Calculated properties

[r2SCAN+rVV10] CdInPS in R3m: axial strain εa (%) at a volume strain of 1% = 0.34, Δc/c (%) per 1% ΔV/V = 0.33